Computed values

Calculations on gaseous As(SiH3)2⁻ (singlet, anion of: bis(silyl)arsenic) with ωB97X-D3(BJ) yield a ZPVE of 1.359 eV.